DFT results

According to PBEsol, TaNb₂Si₂ (P4/mbm, No. 127) has an average volume per atom of 15.5 Å3/atom. According to r²SCAN, VNiAs (P-62m) has a computed E_gap of 0.00 eV.